DD-RSH-CAM predicts that substitutional N on the F site (NF) in calcium difluoride (CaF2) (space group Fm-3m) has a r_min(N–Ca), charge state q = -2 of 2.18 angstrom and a N displacement from the ideal lattice site, charge state -2 of 0.00 angstrom.